Computed values

SrTiSi2O7 (Cmcm), -0.75% uniaxial strain along [001]
functional: GW (G0W0 from HSE06)
calculated bandgap: 7.3 eV

CaCo₂Zr (P4/mmm)
functional: PET-OMat-S (machine-learned potential)
bulk modulus B_0: 83 GPa

TaCoNi (Imma)
functional: DFT-r2SCAN
average nearest-neighbor distance around Ni (CN = 6): 2.357 angstrom

Cs2SrZn2SeS3 (Cm)
functional: DFT-r2SCAN
highest Gamma-point phonon wavenumber of the calculated cell: 315.6 cm⁻¹
formation energy referenced to the C2/m phases of Cs₂SrZn₂Se₄ and Cs₂SrZn₂S₄: -1.271 meV atom⁻¹

Al₂HfMn₃ (P4/mmm), +5.4% shear deformation between [100] and [001]
functional: DFT-r2SCAN
near-Fermi-level density of states (DOS, window half-width ≈ 0.2 eV): 0.630 states/eV per atom
spin polarization near E_F: -32.68 %
max. atomic spin moment m_s: 3.444 Bohr magnetons
strain energy E_s: 15.32 meV atom⁻¹
shear stress σ_s: 5.865 GPa

Pt₃Ta₂ (I4/mmm)
functional: PET-OMat-S (machine-learned potential)
volume per atom: 17 Å³ per atom

NbNiSi₂ (P4/nmm)
functional: PET-OMat-S (machine-learned potential)
volume per atom: 14 Å³ per atom

Cu3Au-type Cu₃Pt, +1% axial strain in the [110] direction
functional: BLYP
calculated bandgap: 0.0 eV
experiment: unstrained Cu3Pt (ordered L1_2, Pm-3m): band gap = 0 eV (metallic, no gap)

CdYSn2 (P4/mmm)
functional: DFT-HSE06
volume per atom: 25 Å³ per atom

Mo₂NbW (Ama2)
functional: DFT-HSE06
calculated bandgap: 0.0 eV

K2NiF4-type Ca₂O₄Si (I4/mmm), uniaxial ε_[110] = +2.4%, ε_⊥ = 0
functional: B3PW91
calculated bandgap: 6.4 eV

NaRb2TlF6 (R-3), -2.25% biaxial strain in the (0001) plane
functional: DFT-HSE06
calculated min. direct gap: 5.728 eV

rhombohedral perovskite KNbO₃, under biaxial strain of +1.6% in the (112̄0) plane
functional: AM05
calculated min. direct gap: 2.946 eV

Al₃BaMg (I4̄m2)
functional: DFT-r2SCAN
calculated density: 3.195 g cm⁻³
mean nearest-neighbour distance: 2.910 angstrom
cell parameter a: 4.626 angstrom
cell parameter along the c axis: 11.78 angstrom
average distance from the Al site to its first coordination shell: 2.795 angstrom

Cl₅FFr₂GaNa (I4mm), +3.6% shear deformation between [110] and [001]
functional: DFT-r2SCAN
mean nearest-neighbour distance: 2.515 angstrom
minimum distance from Na to its nearest neighbors: 2.380 angstrom
longest Na–X distance (X = first-shell neighbor): 2.380 angstrom

N₆NbZr₅ (P6̄m2)
functional: DFT-r2SCAN
basal-plane resistivity due to electron-phonon scattering at room temperature: 78.33 micro-ohm cm
300 K lattice-scattering resistivity along c: 24.89 micro-ohm cm
dimensionless electron–phonon coupling λ_el-ph: 0.596
conduction-electron mean free path at room temperature: 4.814 nm

RbK5P2 (P3m1)
functional: DFT-r2SCAN
volume per atom: 36 Å³ per atom

Ir4CuPd5 (P2/m)
functional: PET-MAD-S 1.6 (machine-learned potential)
bulk modulus B_0: 210 GPa

Cs2Pd3Se4 (Fmmm)
functional: DFT-HSE06
volume per atom: 30 Å³ per atom

AlGaP₂ (C2/m), at 0.5 GPa
functional: DFT-PBEsol
remark: without LO-TO splitting
highest Γ-point phonon frequency: 466 cm⁻¹

CMo₂NTa₂ (Imm2)
functional: DFT-HSE06
near-Fermi-level density of states (DOS, window half-width ≈ 0.2 eV): 0.365 states/eV per atom

Pd3FeAg2 (P4/mmm)
functional: BLYP
near-Fermi-level density of states (DOS, window half-width ≈ 0.2 eV): 0.711 states/eV per atom
spin polarization near E_F: -57.28 %
max. atomic spin moment m_s: 3.166 Bohr magnetons

chalcopyrite CuGaSe₂, at 2 GPa
functional: PET-OMAD-S (machine-learned potential)
bulk modulus B_0: 77 GPa
experiment: CuGaSe2 (chalcopyrite, I-42d) at ambient pressure: bulk modulus = 71 GPa

In3Al2P4Sb (Imm2)
functional: PET-OMat-S (machine-learned potential)
bulk modulus B_0: 60 GPa